Computed values

Al2PAs [R3m] by PBE => calculated lowest direct bandgap 2.203 eV